Computed values

Within rev-vdW-DF2, the reaction ZrCp2Cl2* + AlI2* → ZrCp2Cl* + AlClI2* on Al-terminated D023-ZrAl3(110) is found to have a d$_{TS}$(Zr-Cl), breaking bond of 3.14 Å, a forming Cl-Al bond distance at the TS of 2.62 Å, an absolute value of the transition-state imaginary frequency, frozen slab of 74 cm-1, a net Bader charge of the adsorbate at the transition state of -1.26 e and a ΔE$_{ZPE}$‡ for the forward reaction of 0.00 eV.